Computed values

Calculations on Y3ZrRh4 in P4/mmm with r2SCAN yield a net spin moment of 0.00 Bohr magnetons per atom. With PBE, we obtain for hexagonal ErRhSn in P-62m, No. 189 a mass density of 10.32 g cm⁻³, an E_hull (compound itself excluded from the hull) of -96 meV/atom and a DOS at the Fermi level of 0.65 per eV per atom. With r2SCAN+U, we obtain for cubic Na3CrF6 in Fm-3m, No. 225 a mass density of 2.98 g cm⁻³. With r2SCAN, under hydrostatic pressure, we obtain for Ca2H(BH4)3 in P1 a bulk modulus K under hydrostatic loading of 15 GPa.